Calculated properties

Task: estimate the RPBE result for N diffusion along the coincidence interface of Rh(111) with O-terminated α-quartz SiO2(0001) (matched at 13:4 surface cells, rotated by 13.9°, SiO2 strained by -1.5% and -1.5%) (remark: the same calculation in r2SCAN missed its lab check; an idealized interface; some host atoms leave their sites in the lowest form).
Answer: energy of the interstitial N above the most stable state of N there 0.00 eV

Q: What does PBEsol give for N diffusion along the coincidence interface of Ru(0001) with Ti(0001) (matched at 16:13 surface cells, rotated by 13.9°, Ti strained by 2.2% and 2.2%) (remark: the same calculation in r2SCAN missed its lab check; an idealized interface; the defect probably lies lower away from the interface)?
A: The energy of the interstitial N above the most stable state of N there is 0.00 eV.